Simulation summary

1. Li6 Mg1 Se4 [#111]: hybrid DFT (HSE06) theoretical band gap 3.8 eV
2. V2WO8 [Cm]: hybrid DFT (HSE06) theoretical band gap 2.7 eV
3. Al2 Co1 O6 Ti1 [#146]: r²SCAN+U theoretical band gap 3.0 eV
4. Fe5Ga3O12 [Cm]: r²SCAN+U theoretical band gap 2.2 eV